Computed values

LiF (100) [Fm3̄m] on top of CdS (101̄0) [P6₃mc]
functional: r2SCAN+rVV10
ideal work of separation (W_sep): 0.255 J m-2
minimum interfacial distance: 2.43 Å
interface dipole (ID): -1.09 eV

Ni (100) [Fm3̄m] on top of BiOF (001) [P4/nmm]
functional: r2SCAN+rVV10
remark: this method failed a lab check: work of separation
ideal work of separation (W_sep): 0.965 J m-2

AlInP₂ (112) [P4̄m2] [zincblende (110)] on top of NiFe₂O₄ (100) [Imma] [spinel (110)]
functional: r2SCAN+rVV10
ideal work of separation (W_sep): 1.78 J m-2
minimum interfacial distance: 1.77 Å
interface dipole (ID): -0.402 eV

Cu₃Au (100) [Pm3̄m] on top of HoN (100) [Fm3̄m]
functional: r2SCAN+rVV10
remark: this method failed a lab check: work of separation
ideal work of separation (W_sep): 1.93 J m-2